DFT results

dissociation of adsorbed N$_2$H$_4$ into 2 adsorbed NH$_2$ on Ir(211) at a Cp precoverage of 1.6 nm⁻², cell cross-section 1.82 nm^2
functional: rev-vdW-DF2
breaking N–N bond length in the transition state: 1.74 Å
imaginary frequency of the transition state (magnitude, rigid slab): 463 cm-1
net Bader charge of the adsorbate at the transition state: 0.07 e
ZPE correction to the forward barrier: -0.08 eV